Crystal; Space group; System; Functional; Remark; a_iso(⁷³Ge) [MHz]; Anisotropic ⁷³Ge hyperfine coupling constant b (A∥ = a + 2b) [MHz]
germanium-I; -; interstitial Mn atom, at the measured lattice, charge +2, spin 5/2, about Td symmetry, nucleus: Ge with 4 Ge at 2.44 to 2.45 Å, 5.02 Å from the atom with the most spin, mean of 4 alike; PBEsol on HSE06 geometries; the isotropic part lacks core polarization; -1.02; -0.28
alpha-quartz GeO2; P3121; Mg on Ge's site, charge -1, spin 1/2, about C2 symmetry, nucleus: Ge with 4 O at 1.73 to 1.74 Å, 4.43 Å from the atom with the most spin, mean of 2 alike; r2SCAN on HSE06 geometries; the isotropic part lacks core polarization; 0.80; 0.01
zinc-blende Si₀.₅Ge₀.₅; -; Zn-for-Si substitution, an ordered alloy, charge -1, spin 1/2, about Cs symmetry, nucleus: Ge with 3 Si at 2.38 to 2.39 Å and 1 Zn at 2.50 Å, with the most spin; r2SCAN on HSE06 geometries; "probably depends on the cell's size; the isotropic part lacks core polarization"; -30.4; -10.8